Calculations on NH4Lu2Be2F11 [P63] with r2SCAN meta-GGA yield a theoretical band gap of 6.8 eV.

Calculations on CaCdHf2O6 [R-3] with r2SCAN meta-GGA yield a theoretical band gap of 4.2 eV.

Calculations on Li4TeO5 [I4/m] with DD-r²SCANH with spin-orbit coupling yield a theoretical band gap of 6.2 eV.

With r2SCAN meta-GGA, we obtain for ThPa3Hf2Si2N4 [I-4m2] a theoretical band gap of 0.0 eV.